Computed values

* Al2GaN3 [P63mc], (0001)-plane biaxial strain: -0.5%: PET-OMat-S (machine-learned potential) strain energy 0.765 meV atom⁻¹, ⟨σ_∥⟩ (tension positive) -2.247 GPa